The reaction PH3(g) → PH2* + H* (dissociative adsorption) at the two atoms of one dimer (bare C and bare C) on otherwise H-covered C(001)-2×1 (diamond) (A = 1.01 nm² per surface cell) was studied in r²SCAN+rVV10, where its TS distance between the P and C atoms that become bonded equals 3.90 Å, its TS distance between the H and C atoms that become bonded equals 1.49 Å, its d(P–H) at the TS (bond cleaved) equals 1.61 Å and its minimum possible magnitude of the imaginary frequency at the saddle point equals 1051 cm⁻¹.